Computed values

Crystal, Case, Functional, Remark, Result
α-cristobalite SiO2(101) surface with 4.9 single silanol groups per nm², "surface O atom (bonded to Si, and to Hf of the adsorbate; 0.3 Å below the adsorbate-free surface's top heavy atom) beside the adsorbed product of the step O-Hf(NEt2)3* + NH3 → O-Hf(NH2)(NEt2)2* + HNEt2 (earlier: Hf(NEt2)4 binds at O-H and loses NEt2 as HNEt2), coverage 0.61 per nm²", r2SCAN on r2SCAN+rVV10 geometries, the product may have lower forms, "Bader charge on O in the ground state -1.49 e; net Bader charge of the core-ionized oxygen atom, core-hole charge included -0.84 e"
monoclinic hafnium(IV) oxide, "(H_i + O_i) complex, charge +1, on the O site with 3 Hf at 2.04 to 2.14 Å", r²SCAN, -, "O Bader charge (one atom, 2.7 Å from the defect center) -0.71 e; O Bader charge (one atom, 2.8 Å from the defect center) -1.35 e; O Bader charge (one atom, 3.1 Å from the defect center) -1.31 e; O Bader charge (one atom, 3.2 Å from the defect center) -1.29 e; O Bader charge (one atom, 3.5 Å from the defect center) -1.35 e; Hf Bader charge (one atom, 3.5 Å from the defect center) 2.67 e"